We ran DFT-LDA on Sc3InN4 (C2/m) (-3% biaxial strain in the (001) plane) and found that its CBM effective mass is 0.40 m_e.
When AgH8Li3N4 (I-4) is calculated with revPBE, the CBM effective mass is 0.53 m_e.
We ran GGA-PBEsol on Al2Mg3N4 (C2/c) and found that its CBM effective mass is 0.27 m_e.
When I2Li4Se2Sr (P4/mmm) is calculated with GGA-PBEsol, the CBM effective mass is 0.55 m_e.
When Al2BaO6Zr (I-42m) is calculated with rSCAN, the CBM effective mass is 1.86 m_e.
We ran GGA-PBEsol on Hf4LiNaO12Sc2 (Pm) and found that its CBM effective mass is 1.62 m_e.
When GeN4Si2 (P21/m) (under +2.4% shear between [100] and [010]) is calculated with WC (remark: doubtful), the CBM effective mass is 0.50 m_e.
When NaBa4Bi3O (I4/mcm) (+3% uniaxial strain along [001]) is calculated with GGA-PBEsol (remark: doubtful: the gap is so narrow that the bands may be inverted), the CBM effective mass is 0.39 m_e.